DFT (r2SCAN) gives MgCd3Te4 [P-4m2] (on the lattice of MgZn3Te4) a reciprocal of the direction-averaged inverse hole effective mass of 0.293 mₑ.
hybrid DFT (HSE06) predicts that Ag2Se [Pn-3m] (remark: doubtful) has a reciprocal of the direction-averaged inverse hole effective mass of 0.879 mₑ. Experiment gives Ag2Se (P212121) a hole mass of 0.54 m_e.
GLLB-SC predicts that ordered Ga0.5Al0.5P [No. 156] (ε_biax = +2% in the (0001) plane) has a reciprocal of the direction-averaged inverse hole effective mass of 0.331 mₑ.
r2SCAN+D3(BJ)+SOC predicts that C16H16N2S4 [No. 2] (remark: doubtful) has a reciprocal of the direction-averaged inverse hole effective mass of 6.691 mₑ.
rVV10 predicts that C17H22O5S [No. 1] (1.5 GPa) (remark: doubtful) has a reciprocal of the direction-averaged inverse hole effective mass of 4.826 mₑ.
DFT (r2SCAN) gives KCdInCl6 (potassium cadmium indium chloride) [No. 149] (using the RbCdInCl6 cell parameters) (remark: doubtful) a reciprocal of the direction-averaged inverse hole effective mass of 5.524 mₑ.
mBJ predicts that ordered Ba0.5Sr0.5Cl2 [No. 123] (ε_biax = +1.6% in the (110) plane) has a reciprocal of the direction-averaged inverse hole effective mass of 1.450 mₑ.
HSE12s+SOC gives CH4N2Te [No. 18] (remark: doubtful) a reciprocal of the direction-averaged inverse hole effective mass of 0.910 mₑ.